Simulation summary

crystal  space group  case  method  remark  result
InAl3P2Sb2  No. 5  using the InGa3P2Sb2 cell parameters  MACE-MPA-0 (machine-learned potential)  without LO-TO splitting  highest Γ-point phonon frequency 387 cm-1
KAuI2 (potassium diiodoaurate)  No. 194  -  PET-MAD-S 1.6 (machine-learned potential)  doubtful: it relaxed to a cell whose proportions differ from the given one's by over 8%  formation enthalpy -0.94 eV/atom
K2VCl3F  Immm  -  PET-OMat-S (machine-learned potential)  not the ground state  frequency of the lowest Γ-point optical mode (negative values denote imaginary frequencies) 53.81 cm-1
strontium lanthanum nickel antimonide SrLaNi2Sb2  No. 164  -  HSE06  -  average volume per atom 24.5 A^3/atom